First-principles data

oxygen vacancy with incorporated nitrogen near the interface of amorphous SiO2 on amorphous InGaZnO4, model 2, a-InGaZnO4 side of interface 1, d = 2.3 Å by HISS (remark: one site in one model; a metastable level in HSE06; the glass itself may hold the carrier; a nearby site is lower; a lower state of another sort isn't counted; includes a wider rearrangement of the stack; an unsure charge correction; the same calculation in HSE06 missed its lab check) => thermodynamic charge-state transition energy (+4/+3) measured from the valence band top of amorphous InGaZnO4 2.80 eV